* Ba2SnGe [P21/m, monoclinic]: r2SCAN lattice parameter along the a axis 6.727 Å, cell length b 4.509 Å, lattice parameter c 10.00 Å
* Co2PtNiCu4 [P3m1, trigonal], (11-20) surface plane, d_slab = 3.8 Å: HISS (remark: doubtful: it includes the strain energy of another functional's geometry) surface energy σ 1.43 J/m^2
* Ag2HgSiSeTe3 [Cm]: MACE-MPA-0+D3(BJ) (machine-learned potential) average volume per atom 29.6 Å3/atom
* Ta2AlC [R3m, rhombohedral], (11-20) surface plane, d_slab = 6.1 Å: SevenNet-l3i5 (machine-learned potential) surface energy σ 2.23 J/m^2